DFT results

PBEsol gives In2PAs [P3m1] (-0.5% uniaxial strain along [0001]) (remark: doubtful: the gap is so narrow that the bands may be crossed or inverted) a computed E_gap of 0.09 eV.
Stillinger-Weber (force field) predicts that wurtzite GaN [P63mc] (-2.4% uniaxial strain along [1-100]) has a wavenumber of the lowest-lying optical phonon at the Brillouin zone centre (negative if imaginary) of 170.7 cm⁻¹.
r2SCAN predicts that orthorhombic zirconium vanadium nitride ZrVN₂ [Imm2] has a computed E_gap of 0.00 eV.
PBE+rVV10L predicts that an isolated sheet of GeInSbTe₄ (remark: doubtful) has an E_vac − E_CBM of 4.89 eV.